amorphous Ga-Zn oxide (Ga:Zn = 1:1), Zn atom (with a share of the trapped electrons; neighbours O at 2.02, 2.03 and 2.47 Å; nearest metal Zn at 2.41 Å; 2.78 Å from the defect) at interstitial H (charge -1; as a hydroxyl; nearest metals Ga at 2.5 Å, Ga at 2.5 Å, Zn at 2.5 Å, Zn at 2.6 Å and Zn at 2.8 Å)
functional: r²SCAN
remark: such values missed their lab check; a learned potential made the glass; metals trap two of the electrons, and in HSE06 such forms are almost never as stable as charge +1; the sign means little, as η is near 1
⁶⁷Zn NMR quadrupolar coupling parameter C_Q: -32.2 MHz
EFG asymmetry parameter η: 0.94

C2H4/freestanding 1L-MoS2 with V_S in the top S plane at a concentration of 1 per 16 sites of that plane, adsorbed without dissociation, 0.72/nm²
functional: rev-vdW-DF2//r²SCAN+rVV10
remark: not checked against measurements
adsorption energy, defined as E(adsorbate/surface) − E(surface) − E(free adsorbate): -0.23 eV

one Zr atom on free-standing pristine monolayer 1H-MoSe2, where it lands
functional: r²SCAN+rVV10
remark: this method missed its lab check
out-of-plane distance from the centre plane of the sheet: 3.30 angstrom

H interstitial near the m-HfO2(001)/a-SiO2 interface, 5.6 Å into the monoclinic HfO2 from interface 2, bonded to 1 O at charge +1, bonded to 3 Hf at charge -1, Fermi level at the VBM of monoclinic HfO2, against H2 molecules
functional: r²SCAN
remark: one site in one model; its depth differs with its charge; not checked against measurements
formation energy of the -1 charge state: 4.41 eV

vapor-phase elimination of atomic S from ReS3 to give ReS2
functional: CCSD(T)//ωB97X-D3(BJ)
remark: not checked against measurements; some of this molecule's thresholds have a large triples correction
bond dissociation energy D_0: 4.93 eV

fragmentation of surface-bound SiI3N(C(CH3)(NCH3))(CH3) into SiI3 and N,N'-dimethylacetamidinate (Me-amd) adsorbates on δ-Ni2Si(100) with nickel termination (lattice constants b < a < c), Me-amd: N,N'-dimethylacetamidinate
functional: rev-vdW-DF2
remark: this method missed its lab check; a lower, chelated state may have been missed; the path may rise further; only an estimate, as no saddle converged; further bonds break past the saddle
activation barrier relative to the adsorbed reactant: 0.10 eV

the reaction cyclo[CH(SiH3)CHCHCHCH]* → cyclo[CH(SiH2)CHCHCHCH]* + H* on Si-terminated MnP-type RhSi(011) (axes b < a < c)
functional: harmonic transition-state theory on rev-vdW-DF2
remark: this method missed its lab check on barriers; the barrier may be too low, as DFT didn't follow the whole path; it probably has a faster way to split
log10 k_b (s⁻¹ per site, unit coverages) at 300 °C: 3.6
log10 of the reaction probability per gas-surface collision at 300 °C: 0.0

non-crystalline InGaZnO4, O atom (bonded to 1 In, 1 Ga and 1 Zn; 3.04 Å from the defect) at an O vacancy holding one H (charge -1; as H on metal; the missing O was bonded to 2 In, 1 Ga and 1 Zn; nearest metals In at 1.6 Å, In at 2.0 Å, Zn at 2.2 Å, Ga at 3.3 Å and Ga at 3.4 Å)
functional: r²SCAN
remark: such values missed their lab check; a learned potential made the glass; metals trap two of the electrons, and in HSE06 such forms are almost never as stable as charge +1
electric quadrupole coupling constant C_Q of the O-17 nucleus: 4.12 MHz
EFG asymmetry parameter η: 0.79

alpha-quartz SiO2 (P3221), interstitial H next to interstitial H, charge -1, spin 1/2, about C2 symmetry, nucleus: Si with 4 O at 1.58 to 1.63 Å, 2.71 Å from the atom with the most spin, mean of 2 alike
functional: HSE
remark: this charge is never the stable one
site spin magnetisation (Voronoi-cell integration): 0.002 electrons
p-orbital spin population in the atom's PAW sphere: 0.001 electrons
d-orbital spin population in the atom's PAW sphere: 0.001 electrons

phosphosilicate glass (P/Si molar ratio 0.125, simulated as Si32P4O74), one Ne atom, at the migration bottleneck of one glass model, inside a ring with 6 Si and 6 O members, centred 2.25 Å from the nearest atom before gas insertion, tightest contact 2.46 Å from guest Ne to host O
functional: r²SCAN on r²SCAN+rVV10 geometries
remark: not checked against measurements; the glass is a bond-switching model; the top is approximate, as no saddle converged
permeation energy barrier ΔE_perm (top of the easiest pathway through the glass, with the free gas as zero): 0.58 eV
diffusion activation energy E_D (maximum along the most favourable pathway through the glass, measured from the most stable site): 0.64 eV

gaseous Co(acac)⁻, anion of: (acetylacetonato)cobalt
functional: ωB97M-V//ωB97X-D3(BJ)
2S+1 (ground state): 4

elemental silicon (Si), I substitutional, charge state +1
functional: r²SCAN
remark: rough, as its electronic state depends on the k-points
shortest I–Si interatomic distance: 2.76 angstrom
bond-stretching force constant k between I and its nearest Si neighbor: 1.2 eV/Å²
interatomic distance r between I and its 2nd–4th closest Si atoms: 2.84 angstrom
I–Si stretching force constant for the 2nd to 4th nearest Si atoms: 0.6 eV/Å²

Nb_i in amorphous Ti37Al27C36, starting positions at the largest voids, after relaxation, mean over sites
functional: RPBE on r²SCAN geometries
remark: not checked against measurements; a learned potential made the glass
solution energy with bulk niobium as the reference state: 0.05 eV

clean (110)-oriented NiAl surface, intact adsorbed NH3, adsorbed at an areal density of 1.08/nm²
functional: r²SCAN on r²SCAN+rVV10 geometries
work function after adsorption: 3.74 eV

amorphous phase of In-Ga-Zn-O with 1:1:2 cation stoichiometry, In atom (neighbours O at 2.10, 2.10, 2.27 and 2.32 Å; nearest metal Zn at 2.84 Å; 1.92 Å from the defect) with the most spin in its sphere at an O vacancy (charge +1; the missing O was bonded to 1 In and 3 Zn; nearest metals Zn at 1.9 Å, In at 1.9 Å, Zn at 2.3 Å, Zn at 2.5 Å and Zn at 3.5 Å)
functional: HSE06 on r²SCAN geometries
remark: a learned potential made the glass; this form is never the stable one in HSE06
integrated s spin density within the atom's PAW sphere: 0.129 electrons
p-orbital spin population in the atom's PAW sphere: 0.077 electrons
d-orbital spin population in the atom's PAW sphere: 0.010 electrons

gas-phase reaction Cu(OiPr) → CuH + Me2CO
functional: r²SCAN-D4//PBE0-D3(BJ)
remark: not checked against measurements
ΔH_rxn at 298 K: 46.1 kJ/mol

orthorhombic CaCd2 (Imma), crystal structure from r²SCAN, cell edges a, b, c in order of increasing length
functional: r²SCAN + SOC + Boltzmann transport with a constant mean free path
remark: the same calculation in r2SCAN missed its lab check
apparent carrier density 1/(e·abs(⟨R_H⟩)) at 295 K: 36.4 ×10²² cm⁻³
Hall mobility at 295 K normalized to a 1 nm mean free path: 0.112 cm²/Vs

pristine Ru(0001), reaction Ru(cymene)(chd) → C16H21Ru* + H* (by C-H scission; Ru(cymene)(chd) = (1,3-cyclohexadiene)(p-cymene)ruthenium) at a full inhibitor layer of acetylacetone (enol) (bound by Hacac → C5H7O2* + ½ H2; 2.5 per nm²), supercell area 1.57 nm², p_gas = 10 Pa
functional: transition-state theory on optB88-vdW//r²SCAN+rVV10
remark: not checked against measurements; a by-product's leaving isn't counted; a spectator ligand has slipped on or left its metal; assumes that the H is carried off; other bonds change too; the inhibitors move aside, over an unknown barrier; with estimated vibrations
log10 of the site-normalised net rate (s⁻¹) at 150 °C, parallel reactions not considered: -9.9
log10 of the site-normalised net rate (s⁻¹) at 250 °C, parallel reactions not considered: -8.6
log10 of the site-normalised net rate (s⁻¹) at 350 °C, parallel reactions not considered: -7.6

gaseous [GaEt]2
functional: PBE0-D3(BJ)
dipole moment: 0.01 D
orbital energy of the HOMO: -4.91 eV
calculated frontier orbital energy gap: 2.66 eV
zero-point energy (ZPE): 336.0 kJ/mol
standard molar entropy at 298 K: 442 J/(mol K)
wavenumber of the strongest IR-active mode in the harmonic approximation: 3024 cm-1

amorphous TiO2 with 4.1 OH/nm², reaction C6H11O* + H* → C6H12O at a full inhibitor layer of 3-hexyne (bound by hexyne + H* → C6H11*; 2.7 per nm²), supercell area of 1.46 nm²
functional: transition-state theory on optB88-vdW//r²SCAN+rVV10
remark: r2SCAN+rVV10 missed its lab check on layers' densities and losses; one patch of a glass that a learned potential made
Arrhenius activation energy of the forward reaction at 250 °C: 0.68 eV
log10 of the forward rate constant in s⁻¹ at 250 °C: 6.5
log10 k_r (reverse reaction, k_r in s⁻¹) at 250 °C: 12.9
k_B T² d ln k_des/dT for the gaseous product at 250 °C: 1.51 eV
common logarithm of k_des in s⁻¹ for the volatile product at 250 °C: 4.2

strontium–technetium neutral-atom pair in isolation, lowest electronic state found, classical scattering, repulsive part of the potential, Tc projectile on a stationary Sr target, lab-frame energy
functional: scalar-relativistic r²SCAN
remark: not checked against measurements
nuclear stopping power per unit atomic number density at 212 eV: 492 eV Å²
nuclear stopping power per unit atomic number density at 635 eV: 960 eV Å²
nuclear stopping power per unit atomic number density at 2117 eV: 1780 eV Å²
nuclear stopping power per unit atomic number density at 6352 eV: 2770 eV Å²

aluminium (Al), monovacancy
functional: RPBE
remark: the same calculation in PBEsol missed its lab check
diagonal component of the isotropic elastic dipole tensor, P_11 = P_22 = P_33 (positive for lattice expansion): -2.5 eV

gaseous Al(NMe2)2, name: bis(dimethylamido)aluminium
functional: PBE0-D3(BJ)//ωB97X-D3(BJ)
remark: not checked against measurements
ionization energy without geometry relaxation: 7.20 eV
AIE: 6.36 eV
EA_vert: 0.68 eV
AEA: 1.10 eV
anion VDE: 1.40 eV

sodium–bromine neutral-atom pair in isolation, energies in the center-of-mass system, classical scattering by the repulsive branch of the lowest state identified
functional: scalar-relativistic CCSD(T)
remark: not checked against measurements
momentum transfer cross-section σ_mt at a collision energy of 100 eV: 3.09 Å²
momentum transfer cross-section σ_mt at a collision energy of 300 eV: 1.78 Å²
momentum transfer cross-section σ_mt at a collision energy of 1000 eV: 0.881 Å²
momentum transfer cross-section σ_mt at a collision energy of 3000 eV: 0.399 Å²